According to HSE06-D3//r2SCAN+rVV10, CO on fluorinated m-ZrO2(001) (7.5 bridging F/nm²) (molecular adsorbate, areal density 0.93 nm⁻²) (remark: not checked against measurements) has an adsorption energy, defined as E(adsorbate/surface) − E(surface) − E(free adsorbate) of -0.54 eV. At the PBEsol on r2SCAN+rVV10 geometries level, a (001)-oriented ferroelectric PbTiO3 film (P4mm) sandwiched between short-circuited VN(001) electrodes (film of 16 cation layers with TiO2 bottom and PbO top terminations, rocksalt VN electrodes matched to the film in-plane lattice, sharp interfaces, monodomain) (remark: not checked against measurements; the electrode is strained by up to 5.3%; sensitive to spin; carriers spilled into the film in r2SCAN+rVV10, so barriers and fields reflect a pinned band edge, not the interface; electrons in the film probably pin an interface's barrier; sensitive to the k-mesh; such voltages were far off in lab checks, mostly with the wrong sign) shows a built-in bias V_bi (TE minus BE electron barrier, D = 0) of -0.03 V. At the PBEsol on r2SCAN+rVV10 geometries level, RP Sr4Zr3O10 (film orientation: (001), biaxial strain: 0%, space group: P21/c, axes: ideal Ruddlesden-Popper cell with a ≤ b) (remark: this method missed its lab check; the Ruddlesden-Popper cell can't hold tilts that may lower it) shows an a-axis high-frequency permittivity ε_∞ of 4.46, an ε_∞ along b of 4.46 and an optical permittivity ε_∞ along c of 4.42. At the transition-state theory on PBEsol with r2SCAN+rVV10's prefactor level, a single Zr adatom on bare GaN(10-10) (remark: the same calculation in r2SCAN+rVV10 missed its lab check on barriers; the adatom is metastable, as it's lower once it enters or rearranges the surface; assumes that the spin changes freely along the path) shows a k_hop per path along the easiest direction (T = 25 °C) of 1.7e-16 s⁻¹, a k_hop per path along the easiest direction (T = 100 °C) of 1e-10 s⁻¹, a k_hop per path along the easiest direction (T = 250 °C) of 0.00040 s⁻¹ and a k_hop per path along the easiest direction (T = 400 °C) of 1.8 s⁻¹. According to PBEsol + Kubo-Greenwood, antisite disorder in MoSi2 (I4/mmm) (long-range order parameter 0.50, where 1 is ordered and 0 random, begun with parallel moments, atoms at rest, averaged over directions, two spin channels in parallel) (remark: not checked against measurements; the true value may be far higher, owing to localization; the host has few or slow carriers, so it may be off severalfold; run without spin, though such a defect may be magnetic; the lattice partly rebuilt itself on relaxing; a cell changed shape, which a film might not allow; relaxed without spin) has a ρ_res of 283 micro-ohm cm. At the DFT (r2SCAN) level, one added atom of iron in dinickel silicide (Pnma) (on a Ni site, having kicked out the Ni atom) shows a Bader charge on Fe of 0.33 e, a magnetic moment on the Fe atom of 2.25 Bohr magnetons, an Ω_rel of 19.3 Å3, a shortest Fe-Si interatomic distance of 2.36 Å and a shortest Fe-Ni interatomic distance of 2.61 Å. According to r2SCAN+rVV10, adsorbed SiH2I2 on 4H-SiC(0001):H with every surface Si site bearing one H (molecular adsorbate, areal density 1.02 nm⁻²) has a deformation energy of the substrate of 0.00 eV, a molecular deformation energy on adsorption of 0.00 eV, an interaction energy of the deformed adsorbate and surface of -0.31 eV, a nonlocal dispersion contribution to the adsorption energy of -0.26 eV, an adsorption-induced change in zero-point energy of 0.01 eV and a highest harmonic vibrational frequency of the adsorbate of 2259 cm⁻¹. According to r2SCAN ΔSCF, the Ge(Al)–Mg(Al) center in w-aluminum nitride (charge 0, atom: N with 1 Ge at 1.83 Å, 2 Al at 1.88 to 1.89 Å and 1 Mg at 2.05 Å, 1.8 Å from the defect) (remark: such values missed their lab check) has a N 1s core-electron binding energy shift (ΔCEBE) relative to the pristine lattice of 0.18 eV, an initial-state N 1s binding-energy shift with respect to the pristine crystal of 0.31 eV and a ΔE_B(N 1s) due to final-state effects (vs. the pristine host) of -0.13 eV. According to r2SCAN on HSE06 geometries, Sc on Mg's site next to a vacancy of Mg in MgO (Fm-3m) (charge +2, spin 3/2, about C2v symmetry, nucleus: Mg with 6 O at 2.03 to 2.20 Å, 4.78 Å from the atom with the most spin, mean of 2 alike) (remark: the isotropic part lacks core polarization) has an isotropic hyperfine constant a(²⁵Mg) of 1.19 MHz and an axial component b of the ²⁵Mg hyperfine tensor (A_∥ = A_iso + 2b) of -0.19 MHz. According to transition-state theory on HSE06-D3(BJ)//r2SCAN+rVV10, the reaction O-SiHCl2* + H2O → O-SiCl2(OH)* + H2 (co-reactant's ligand exchange; following O-H* + SiHCl3 → O-SiHCl2* + HCl; the grafted Si is bonded to one O of the surface) on low-cristobalite SiO2(101) carrying 4.9 single (Q³) SiOH groups per 100 Å² (1.63 nm² supercell) (remark: r2SCAN+rVV10 missed its lab check on barriers) has a base-10 logarithm of the forward reaction rate (s⁻¹ per vacant site) for the gaseous reactant at 1 Torr and 100 °C of -7.7, a base-10 logarithm of the forward reaction rate (s⁻¹ per vacant site) for the gaseous reactant at 1 Torr and 200 °C of -6.0, a base-10 logarithm of the forward reaction rate (s⁻¹ per vacant site) for the gaseous reactant at 1 Torr and 300 °C of -4.9, a base-10 logarithm of the forward reaction rate (s⁻¹ per vacant site) for the gaseous reactant at 1 Torr and 400 °C of -4.1, a log_10 k(100 °C) for barrier crossing by the adsorbed reactant (k in s⁻¹) of -5.7 and a log_10 k(200 °C) for barrier crossing by the adsorbed reactant (k in s⁻¹) of -2.2. At the HSE06 on r2SCAN+rVV10 geometries level, B/F co-substituted anatase TiO2 with 1 B on the Ti sublattice and 1 F on the O sublattice per 16 f.u. (minimum-energy configuration among those examined, symmetry P1, at zero applied stress) (remark: not checked against measurements) shows a calculated energy gap of 3.75 eV. According to DD-PBE0 on HSE06 geometries, a Re(Al) center in α-alumina (R-3c) (charge +1, spin 3/2, about C3 symmetry, nucleus: O with 3 Al at 1.86 to 2.01 Å and 1 Re at 1.98 Å, 1.98 Å from the atom with the most spin, mean of 3 alike) (remark: the sign means little, as η is near 1) has a ¹⁷O quadrupole coupling constant of 2.81 MHz. According to r2SCAN+rVV10, Ta/Hf(0001) (single adatom) (remark: this method missed its lab check on metal adatoms; the slab's magnetism may be an artefact) has an E_ads (vs. isolated atom, negative = bound) of -5.869 eV. At the r2SCAN + T-matrix and Boltzmann transport level, a C(O) center in monoclinic gallium oxide (3-coordinated O site (2 tetrahedral Ga neighbours), q = -1, spin-polarized with 1 unpaired electron, phonon–free-carrier scattering excluded, N_defect = 1×10²⁰ cm⁻³) (remark: this method missed its lab check on dopants that give free carriers; the defect's scattering is probably a little low; leaves out scattering by the defect's spin or reorientation; the longest shear waves are probably too slow) shows a mode-averaged phonon-defect scattering rate at ν = 1 THz of 0.073 ns⁻¹. At the DFT-PBEsol level, zinc blende AlN:P with P on 8.33% of anion sites (unstrained Al48P4N44 supercell) (remark: not checked against measurements) shows a unit-cell edge length a of 4.460 Å. At the hybrid DFT (HSE06) level, the Hf(Si)–Mg(Si) center in β-silicon nitride (P63/m) (charge -1, spin 1/2, about Cs symmetry, nucleus: Mg with 4 N at 1.90 to 2.01 Å, part of the defect, 2.01 Å from the atom with the most spin) (remark: the sign means little, as η is near 1) shows a magnesium-25 quadrupole coupling constant eQV_zz/h of 13.7 MHz and an asymmetry parameter η of 0.98. At the r2SCAN + harmonic transition-state theory level, He(i) diffusion in platinum (Fm-3m) (p(He) = 1 bar, dilute-solution approximation, compound formation neglected) (remark: not checked against measurements; run without spin, though r2SCAN would give the crystal moments; in at least one functional the barrier is too small to resolve; rough, as the barrier is comparable to kT) shows a log₁₀[Φ/(atoms m⁻¹ s⁻¹)] at 100 °C of -51.9, a log₁₀[Φ/(atoms m⁻¹ s⁻¹)] at 400 °C of -21.4 and a log₁₀[Φ/(atoms m⁻¹ s⁻¹)] at 800 °C of -7.3. According to DFT (LDA), a bilayer of GaSe-type GaInS2 (S-In-Ga-S from the bottom) on SnS2 in AbC BccB stacking (stacking order: bottom → top, anions: uppercase, in-plane lattices: strained to match) (remark: not checked against measurements) has a valence band maximum with respect to the top-surface vacuum level of -6.172 eV and a conduction band minimum relative to the top vacuum level of -5.054 eV. According to DFT (r2SCAN), the Li(Be)–V(Be) center in wurtzite beryllium oxide (P63mc) (in the lowest-energy configuration along its migration path) (remark: the pair may not be bound; a rival form or path lies close; not checked against measurements) has a lowest principal value of the force dipole tensor at defect charge q = -3, Fermi level at the top of the valence band (positive when it dilates the crystal) of 2.2 eV, an intermediate principal value of the force dipole tensor (elastic dipole, positive for dilation of the crystal) in the -3 charge state, E_F at the valence band top of 23.0 eV and a largest principal value of the elastic dipole tensor in charge state -3 with the Fermi level at the VBM (positive for lattice expansion) of 23.9 eV. According to harmonic transition-state theory on r2SCAN+rVV10//rev-vdW-DF2, H2(ads) → 2 H(ads) on Ru(0001) with 6.9 preadsorbed Cl atoms per nm² (surface cell area 1.02 nm²) (remark: the same calculation in rev-vdW-DF2 missed its lab check on clean surfaces' barriers; any barrier to entering the layer is left out) has a log10 of the probability of reaction per impinging gas molecule at 300 °C, provided the layer does not block it of -0.6. According to r2SCAN+rVV10, Al-doped ferroelectric ZrO2 (Pca21, 6.25% cation substitution, 1.56% of O sites vacant for charge compensation) with dopants filling adjacent (001) cation planes one after another (uniform P → −P switching, polar ↔ spacer layer conversion, unstressed Zr30Al2O63 cell) (remark: this method missed its lab check; real films switch at far lower fields) has an intrinsic E_c from the steepest slope of the path (forward) of 6.9 MV/cm and a theoretical intrinsic coercivity from the steepest slope of the polarization-reversal path, backward of 3.4 MV/cm. At the PW6B95-D3(BJ)//ωB97X-D3(BJ) level, the gas-phase ligand exchange ReF6 + Al(C2H5)3 → Re(C2H5)F5 + Al(C2H5)2F (remark: not checked against measurements; strong spin-orbit coupling is left out) shows an enthalpy change from reactants to products at 298 K of -134.8 kJ/mol. According to r2SCAN+rVV10, a loss peak (mostly the Si-H stretch of SiH bonded to three Si) in the infrared difference spectrum (after less before, reacting groups only, field normal to the surface, 20 cm-1 line width) of the step H2O(g) → OH* + H* (at the two atoms of one dimer (bare Si and bare Ge)) on otherwise H-terminated Si(001)-2×1 (cell area 2.4 nm²) (remark: not checked against measurements; the product may have lower forms) has a lost infrared intensity, normalised to one cell and quoted for a single line of matching height of 16 km/mol. According to r2SCAN+rVV10, gallium- and fluorine-doped tetragonal Hf0.5Zr0.5O2 (space group P42/nmc) with Ga on 3.12% of the cation sites and F on 1.56% of the anion sites (relaxed lattice parameters and positions (zero stress), one Zr16Hf15GaO63F SQS, no configurational averaging) (remark: not checked against measurements) has a Hill-averaged bulk modulus of 188 GPa and a shear modulus (Voigt–Reuss–Hill average) of 61 GPa.